Computed values

trigonal Al1 Co2 Sn2 (P-3m1, No. 164) (+2% biaxial strain in the (10-10) plane) was studied in GGA-PBEsol, where its V/N equals 16.1 Å³ per atom.

Within GGA-PBEsol, TiAu2Ag6 (C2/m) is found to have a V/N of 16.6 Å³ per atom.

Within MACE-MPA-0 (machine-learned potential), Ge2Si11C (Imm2) (+2.4% biaxial strain in the (100) plane) is found to have a V/N of 19.8 Å³ per atom.

Within GGA-PBEsol, monoclinic Al6 Co1 Nb1 W1 (P2, No. 3) is found to have a V/N of 14.9 Å³ per atom.

trigonal Al2 Mg2 Se3 Te2 (P-3m1, No. 164) was studied in PET-OMAD-S+D3(BJ) (machine-learned potential), where its V/N equals 24.4 Å³ per atom.

monoclinic Pt2 Si1 Zn1 (P21/m, No. 11) was studied in r²SCAN, where its V/N equals 15.8 Å³ per atom.

Within revTPSS, cubic Mg6 W1 (Fm-3m, No. 225) is found to have a V/N of 21.7 Å³ per atom.

Within PET-OMat-S (machine-learned potential), cubic Ag1 Cu4 Dy1 (F-43m, No. 216) (+2% biaxial strain in the (111) plane) is found to have a V/N of 15.4 Å³ per atom.

cubic Be1 Hg3 S4 (P-43m, No. 215) (at 1 GPa) was studied in HSE, where its V/N equals 22.2 Å³ per atom.

orthorhombic K1 Np2 Te6 (Immm, No. 71) (+2% biaxial strain in the (001) plane) was studied in MACE-MPA-0 (machine-learned potential), where its V/N equals 35.2 Å³ per atom.

Within r2SCAN+rVV10, rhombohedral In4 N3 P1 (R3m, No. 160) is found to have a V/N of 17.7 Å³ per atom.

Within GGA-PBEsol, FrKLaAgCl6 (F-43m) is found to have a V/N of 31.5 Å³ per atom.